DFT results

[MS0] Ti6Ru2CoNiCu2 (space group I4mm, No. 107): formation energy = -0.45 eV per atom
[r2SCAN+D3(BJ)] Sr2ZnN2 (space group C2/m, No. 12): formation energy = -0.66 eV per atom
[r²SCAN] BAl3N3P (space group Amm2): formation energy = -1.05 eV per atom
[r²SCAN] In2ZrCl6 (space group P-3m1, No. 164): formation energy = -1.64 eV per atom
[PET-OMAD-S (machine-learned potential)] LiCu3 (space group Pm-3m, No. 221): formation energy = 0.00 eV per atom
[LDA] KTlTeSe4 (space group Cm, No. 8): formation energy = -0.40 eV per atom
[MACE-MPA-0 (machine-learned potential)] Ir3Zn (space group P4/mmm): formation energy = -0.05 eV per atom
[WC] LaCo2Ge2 (space group I4/mmm, No. 139): formation energy = -0.63 eV per atom
[r²SCAN] Nb4CoIr3 (space group I4/mmm, No. 139): formation energy = -0.41 eV per atom
[HSE06] ordered K0.5Na0.5AgSe (space group P-3m1, No. 164): formation energy = -0.76 eV per atom
[r²SCAN] Zr3CuAl3Ge2 (space group P-62m, No. 189): formation energy = -0.65 eV per atom
[r²SCAN] Sr4N2BrI (space group R-3m): formation energy = -1.47 eV per atom